Calculated properties

- chlorine diffusion along the CSL heterointerface of Cu(111) and β-phase Si3N4(0001), near-coincidence 9:1 cell, rotated through 0°, Si3N4 layer under -0.3% and -0.3% in-plane strain: RPBE (remark: the same calculation in r2SCAN missed its lab check; an idealized interface) segregation energy relative to the most stable site in bulk Cu (negative = favourable) -1.78 eV
- Cl diffusion along the coincidence interface of Cu(111) with bcc Ta(110), near-coincidence match 14:10, rotated through 10.2°, Ta layer strained in plane by 3.1% and -2.7%: r2SCAN (remark: this method missed its lab check; an idealized interface) segregation energy relative to the most stable site in bulk Cu (negative = favourable) -1.43 eV
- H diffusion along the coincidence interface of Cu(111) with C-terminated 3C-SiC(-1-1-1), matched at 13:9 surface cells, rotated by 13.9°, SiC strained by -1.4% and -1.4%: RPBE (remark: the same calculation in r2SCAN missed its lab check; an idealized interface) segregation energy relative to the most stable site in bulk Cu (negative = favourable) -0.60 eV
- Al diffusion along the coincidence interface of Cu(111) with Ta-terminated trigonal Ta2N(0001), near-coincidence 13:9 cell, rotated through 13.9°, Ta2N layer under -1.2% and -1.2% in-plane strain: r2SCAN (remark: this method missed its lab check; an idealized interface) segregation energy relative to the most stable site in bulk Cu (negative = favourable) -0.11 eV